Ru2Si (space group Pnma), complex of a Ru vacancy defect and the N interstitial, vacancy on the 4c Ru site whose nearest neighbor is Si at 2.44 Å, in a hole beside the vacant site by RPBE (remark: not checked against measurements) => formation energy relative to that of N's most stable site (extreme Ru-rich limit, where a native defect costs no energy) 0.95 eV, formation energy relative to that of N's most stable site (extreme Si-rich limit, where a native defect costs no energy) 0.30 eV, formation energy relative to that of N's most stable site (chemical potentials midway between their two extremes) 0.63 eV
Pt2Al3 (space group P-3m1), off-center N on Pt's site by r2SCAN meta-GGA (remark: not checked against measurements; a lower pair with a displaced host atom isn't counted) => formation energy relative to that of N's most stable site (extreme Pt-rich limit, where a native defect costs no energy) 0.60 eV